Computed values

Formula, System, Functional, Remark, Result
AgLaP2S6 monolayer isostructural with monolayer CuInP2S6, "polar-start relaxation, P pointing down", r2SCAN, not checked against measurements, valence band maximum relative to the vacuum above -6.661 eV; conduction band minimum relative to the vacuum above -3.912 eV
decomposition of surface-bound CH3CH2OH to surface-bound CH3CHOH and H on Ru(0001) with 9.8 coadsorbed CO per nm², cell cross-section 1.02 nm^2, optB88-vdW//rev-vdW-DF2, "not checked against measurements; includes a transfer of charge that depends on the cell, and is probably overstated", reaction energy (each species adsorbed separately) 0.32 eV